Simulation summary

- Pt(111) (clean surface), reaction Ru(EtCp)(NC4H4) → C11H12NRu* + H* (by C-H scission; Ru(EtCp)(NC4H4) = (ethylcyclopentadienyl)(pyrrolyl)ruthenium), supercell area 1.07 nm², p_gas = 10 Pa: transition-state theory on optB88-vdW//r2SCAN+rVV10 (remark: r2SCAN+rVV10 missed its lab check on sticking probabilities; a lower, reacted state exists; its electronic state is in doubt) log10 of the surface reaction rate constant relative to the adsorbed state, k in s⁻¹, T = 250 °C 10.9, log10(k_rev/s⁻¹) at 250 °C 6.0, log10 of the fraction of impinging molecules that react at 250 °C 0.0
- amorphous InGaZnO4 with 6.9 OH per nm², reaction O-H* + Hf(NEtMe)4 → O-Hf(NEtMe)3* + HNEtMe (Hf(NEtMe)4 = tetrakis(ethylmethylamido)hafnium), 2.33 nm² cell: r2SCAN+rVV10 (remark: not checked against measurements; one patch of a glass that a learned potential made; the slab has a lower form) ΔEr for non-interacting reactants going to non-interacting products, with the surface annealed -2.90 eV
- amorphous SiO2 with 4.1 OH per nm², reaction O-H* + Ni(dmap)2 → O-Ni(dmap)* + Hdmap (Ni(dmap)2 = bis(1-dimethylamino-2-propoxo)nickel) at a full inhibitor layer of (dimethylamino)trimethylsilane (bound by SiMe3(NMe2) + H* → SiC3H9* + C2H7N; 2.8 per nm²), 1.45 nm² cell: optB88-vdW//r2SCAN+rVV10 (remark: not checked against measurements; from a constrained structure, not a true saddle; its electronic state is in doubt; one patch of a glass that a learned potential made; the slab has a lower form) transition-state energy referenced to the reactants at infinite separation 2.47 eV, increase in TS energy caused by the inhibitor, relative to the uninhibited surface, each at its best site 4.16 eV
- Ru(0001) (clean surface), tris(acetylacetonato)rhodium adsorbed on a full inhibitor layer of (dimethylamino)trimethylsilane (bound by SiMe3(NMe2) → SiC5H14N* + ½ H2; 1.9 per nm²), less one molecule per cell,, slab cell with a surface area of 1.57 nm²: transition-state theory on rev-vdW-DF2//r2SCAN+rVV10 (remark: not checked against measurements; with estimated vibrations) Arrhenius activation energy Ea,des for desorption of the intact molecule, T = 250 °C 1.60 eV, base-10 logarithm of the rate constant for desorption of the intact molecule in s⁻¹ at 150 °C 3.6, base-10 logarithm of the rate constant for desorption of the intact molecule in s⁻¹ at 250 °C 7.3, base-10 logarithm of the rate constant for desorption of the intact molecule in s⁻¹ at 350 °C 9.8
- Cu(100) (clean surface), reaction C4H9S* → C4H9* + S* at a full inhibitor layer of butanethiol (bound by BuSH → C4H9S* + ½ H2; 5.9 per nm²), slab cell with a surface area of 1.01 nm²: rev-vdW-DF2//r2SCAN+rVV10 (remark: r2SCAN+rVV10 missed its lab check on layers' densities and losses; the products may lie far above their lowest places) ΔE_rxn (adsorbed products) 0.44 eV
- bare TiN(100), reaction Ru(EtCp)2 → C14H17Ru* + H* (by C-H scission, on the surface's metal atoms; Ru(EtCp)2 = bis(ethylcyclopentadienyl)ruthenium) at a full inhibitor layer of 2,2,6,6-tetramethyl-3,5-heptanedione (enol) (bound by Hthd → C11H19O2* + ½ H2; 1.7 per nm²), less one molecule per cell,, 1.78 nm² cell, gas at 10 Pa: transition-state theory on r2SCAN+rVV10 (remark: not checked against measurements; a higher saddle may lie on the way; assumes that the H is carried off; no saddle was found; other bonds change too; the products lie above the transition state; with estimated vibrations) log10 of the net turnover frequency in s⁻¹ at 150 °C, neglecting competing reactions 1.9, log10 of the net turnover frequency in s⁻¹ at 250 °C, neglecting competing reactions 2.3, log10 of the net turnover frequency in s⁻¹ at 350 °C, neglecting competing reactions 1.9
- (110)-oriented Mo with a (2×1) superstructure of O in threefold hollows (one O per two surface Mo atoms), reaction MoO2Cl2 → MoO2Cl* + Cl* at a full inhibitor layer of butanethiol (bound by BuSH → C4H9S* + ½ H2; 5.0 per nm²), less one molecule per cell,, supercell area 1.82 nm², p_gas = 10 Pa: transition-state theory on optB88-vdW//r2SCAN+rVV10 (remark: not checked against measurements; from a constrained structure, not a true saddle; the product can fall back, so it assumes a further step that takes 1 s; the reference layer relaxed to a lower form; the top may be a constrained point on the way into the layer; with estimated vibrations) log10 of the net turnover frequency in s⁻¹ at 250 °C, neglecting competing reactions -14.5, log10 of the net turnover frequency in s⁻¹ at 400 °C, neglecting competing reactions -14.6, log10 of the net turnover frequency in s⁻¹ at 550 °C, neglecting competing reactions -14.6
- Co(0001) (clean surface), MoCl5 adsorbed on a full inhibitor layer of butylphosphonic acid (bound by BuPO3H2 → PC4H10O3* + ½ H2; 5.4 per nm²), less one molecule per cell,, slab cell with a surface area of 1.47 nm²: r2SCAN+rVV10 (remark: it binds more strongly between the inhibitors; the adsorbed precursor is ionized, so this holds only at about one per cell) shortest chlorine–hydrogen distance, from the molecule to an inhibitor 2.62 Å, height of the precursor's Mo relative to the undisturbed layer's topmost non-H atom 1.1 Å, q_Bader of the adsorbed molecule -0.62 e
- W(110) (clean surface), reaction MoO2(acac)2 → MoO(acac)2* + O* (MoO2(acac)2 = bis(acetylacetonato)dioxomolybdenum) at a full inhibitor layer of acetic acid (bound by AcOH → C2H3O2* + ½ H2; 7.4 per nm²), less one molecule per cell,, slab cell with a surface area of 1.48 nm²: rev-vdW-DF2//r2SCAN+rVV10 (remark: not checked against measurements; from a constrained structure, not a true saddle; its electronic state is in doubt; the inhibitors move aside, over an unknown barrier) transition-state energy referenced to the reactants at infinite separation 1.17 eV, activation energy from the adsorbed state 1.80 eV, increase in TS energy caused by the inhibitor, relative to the uninhibited surface, each at its best site 6.67 eV
- hydroxylated monoclinic ZrO2(-111), with 4.5 bridging OH per nm², carrying the product of Ru(chd)(CO)3 → Ru(chd)(CO)2* + CO, reaction Ru(chd)(CO)2* + H2 → Ru(chd)(CO)(H2)* + CO, supercell area 1.33 nm², p_gas = 10 Pa: transition-state theory on rev-vdW-DF2//r2SCAN+rVV10 (remark: not checked against measurements) log10 of the net turnover frequency in s⁻¹ at 150 °C, neglecting competing reactions -12.3, log10 of the net turnover frequency in s⁻¹ at 250 °C, neglecting competing reactions -9.1, log10 of the net turnover frequency in s⁻¹ at 350 °C, neglecting competing reactions -7.0, log10 of the net turnover frequency in s⁻¹ at 450 °C, neglecting competing reactions -5.4
- hydroxylated monoclinic HfO2(-111), with 2.3 terminal OH and 2.3 bridging OH per nm², reaction [C4H9S]* + MoO2Cl2 → Cl* + [C4H9S]MoO2Cl at a full inhibitor layer of butanethiol (bound by BuSH + OH* → C4H9S* + H2O; 3.8 per nm²), 1.31 nm² cell: r2SCAN+rVV10 (remark: not checked against measurements; in the adsorbed product the ligand only bridges to the surface) ΔE, separated reactants → adsorbed products -1.30 eV
- uncovered cubic TaN(100) in a distorted form, reaction HfCpCl3 → C5H4Cl3Hf* + H* (by C-H scission, with the H going to the surface's N; HfCpCl3 = trichloro(cyclopentadienyl)hafnium), slab cell with a surface area of 1.54 nm²: optB88-vdW//r2SCAN+rVV10 (remark: r2SCAN+rVV10 missed its lab check on barriers; a structure isn't fully relaxed; its electronic state is in doubt; the ideal slab's distortion is peculiar to this cell) activation energy from the adsorbed state 1.40 eV, transition-state energy referenced to the reactants at infinite separation -1.91 eV
- β-Si3N4(0001) with 6.0 OH and 6.0 NH per nm², carrying the product of O-H* + RuCp2 → O-Ru(C5H5)* + CpH, H2 adsorbed, slab cell with a surface area of 1.50 nm²: ωB97M-V//r2SCAN+rVV10 (remark: not checked against measurements; the slab has a lower form) energy change on adsorption of the intact molecule (negative if bound) -0.57 eV
- bare WC(0001), ending in W versus amorphous SiO2 with 4.1 OH per nm², initial uptake of (cyclopentadienyl)tris(dimethylamido)hafnium with no inhibitor, precursor partial pressure 10 Pa: transition-state theory on rev-vdW-DF2//r2SCAN+rVV10 (no better than guessing on published processes) (remark: this method missed its lab check on sticking probabilities; first steps on ideal surfaces, not a film's selectivity; one patch of a glass that a learned potential made; the slab has a lower form; this approach missed its lab check on selectivity; uptake on WC(0001) may be too high) log₁₀ of the uptake selectivity ratio, WC(0001) over SiO2, at 150 °C 0.0, log₁₀ of the uptake selectivity ratio, WC(0001) over SiO2, at 250 °C 0.0, log₁₀ of the uptake selectivity ratio, WC(0001) over SiO2, at 350 °C 0.0